r2SCAN+D3(BJ) gives a nanosheet of monoclinic tungsten molybdenum sulfide WMo2S6 in Cm, #8 (2 layers) a cleaving energy of 0.5 J/m^2. HSE06 hybrid DFT gives cubic beryllium mercury sulfide Be3HgS4 in P-43m, #215 a V/N of 17 Å³ per atom. r2SCAN meta-GGA gives the (110) cubic platinum gallium germanide PtGaGe surface in F-43m, #216 (8.4 Å film) an electron work function of 4.9 eV. v2-sregTM gives the (010) orthorhombic Mg-In-Bi compound MgInBi surface in Pnma, #62 (10.0 Å film) a N(E) within ~0.2 eV of EF of 0.373 states/eV per atom. vdW-DF3-opt1 predicts that HfPd5In4 in P4/mmm has a N(E) within ~0.2 eV of EF of 0.362 states/eV per atom. DFT (PBEsol) predicts that a neutral Sn vacancy (site 2 of 3) in Sr2Ir3AgSn4 in P-4m2 (30-atom cell) has a N(E) within ~0.4 eV of EF of 0.613 states/eV per atom. DFT-LDA predicts that In2GaBSb4 in Pm has a V/N of 28 Å³ per atom. DFT (PBEsol) gives Ta2W3Si10 in C2/m a V/N of 14 Å³ per atom. DFT-LDA gives the (110) orthorhombic AgHS surface in Ama2, #40 (10.8 Å film) an E_vac − E_CBM of 3.9 eV. r2SCAN meta-GGA predicts that a neutral copper antisite on the aluminum site in monoclinic Pt-Cu-Al compound PtCu2Al in C2/m, #12 (36-atom cell, from the pure elements) has a formation enthalpy of 1.1 eV. DFT-LDA gives the (100) surface of CuBiS2 in Fdd2 (9.5 Å film) (remark: doubtful: it includes the strain energy of another functional's geometry) a surface energy per unit area of 0.4 J/m^2. HSE06 hybrid DFT gives an indium-for-zinc substitution in trigonal beryllium zinc telluride BeZnTe2 in P3m1, #156 (1 in 9) a theoretical largest spacing between adjacent energy levels near the Fermi level of 1.819 eV and a theoretical energy gap between occupied and unoccupied states of 0.000 eV. DFT (PBEsol) predicts that tetragonal cadmium zinc tin arsenide CdZnSn2As4 in I-4, #82 has an E_form of -0.1 eV atom⁻¹. N12 predicts that LaSeS in Cm (remark: doubtful) has a hole effective mass (harmonic mean over directions) of 0.650 mₑ. HISS predicts that the (110) half-Heusler LuPtSb surface in F-43m, #216 (6.8 Å film) has an E_vac − E_CBM of 3.8 eV. TM predicts that BaPtGaPbGe in Aem2 has a N(E) within ~0.4 eV of EF of 0.397 states/eV per atom. r2SCAN+SOC predicts that the (10-10) trigonal Sr-Au-Ag-Zn compound SrAu2AgZn2 surface in P-3m1, #164 (7.7 Å film) (remark: doubtful: it includes the strain energy of another functional's geometry) has a surface energy per unit area of 1.1 J/m^2. optB88-vdW gives a neutral Nb interstitial in Nb4InSiC2 in P-6m2 (32-atom cell, from the pure elements) (remark: doubtful: it includes the strain energy of another functional's geometry) a formation enthalpy of 2.2 eV. DFT-LDA predicts that the (101) tetragonal Ba-Zn-Ga compound Ba5Zn4Ga surface in P4/mmm, #123 (11.7 Å film) (remark: doubtful) has a N(E) within ~0.2 eV of EF of 0.785 states/eV per atom. r2SCAN+D3(BJ) gives a nanosheet of monoclinic PtSe3TaTe in Cm, #8 (1 layer) a N(E) within ~0.2 eV of EF of 0.607 states/eV per atom. N12-SX gives the (110) tetragonal Hf-Zr-Pd compound Hf3ZrPd2 surface in P4mm, #99 (9.3 Å film) a N(E) within ~0.2 eV of EF of 0.406 states/eV per atom. PET-MAD-S 1.6 (machine-learned potential) predicts that Sr substituting for Y in YPtPdIn in P63mc (1 in 8) has an energy of substitution of 1.3 eV. OFR2 predicts that Ga5PNAs2Sb in Cm (remark: doubtful: it includes the strain energy of another functional's geometry) has an E_form of -0.3 eV atom⁻¹. DFT-LDA gives the (010) monoclinic GeSi5 surface in P2_1/m, #11 (3.9 Å film, hydrogen-capped) (remark: doubtful: it includes the strain energy of another functional's geometry) an E_surf with the bulk solid and H2 molecules as reference states of 0.128 J/m^2. DFT-LDA predicts that monoclinic potassium nickel palladium telluride K4NiPdTe4 in C2/m, #12 has a V/N of 29 Å³ per atom. r2SCAN meta-GGA gives the (101) tetragonal Fe-Rh-Cu compound Fe4Rh5Cu surface in P4/mmm, #123 (8.8 Å film) a N(E) within ~0.2 eV of EF of 0.493 states/eV per atom, a spin polarization near the Fermi level of -51.51 % and a maximum atom-resolved spin moment of 3.520 μ_B. r2SCAN+rVV10 predicts that CuMoO4 in Cmcm has a maximum atom-resolved spin moment of 0.710 μ_B. r2SCAN+SOC gives the (100) orthorhombic AsCSc3 surface in Cmcm, #63 (5.3 Å film) a theoretical VBM–CBM gap of 0.0 eV. HSE06 hybrid DFT gives monoclinic Lu2Na2O3S in C2, #5 (remark: doubtful: the cell's symmetry or starting geometry may have kept it from a lower structure) a theoretical VBM–CBM gap of 4.7 eV. DFT (PBEsol) predicts that a neutral Te interstitial in MgMnTeO6 in P312 (27-atom cell) (remark: not the ground state) has a total magnetization of the cell of 7 μ_B and a maximum atom-resolved spin moment of 2.224 μ_B. HSE12s predicts that a nanosheet of monoclinic zirconium tin selenide Zr4SnSe10 in C2/m, #12 (2 layers) has a theoretical VBM–CBM gap of 1.0 eV. r2SCAN+D3(BJ) gives monoclinic Al5As3GaP3 in Pm, #6 a theoretical largest spacing between adjacent energy levels near the Fermi level of 1.700 eV and a theoretical energy gap between occupied and unoccupied states of 1.700 eV.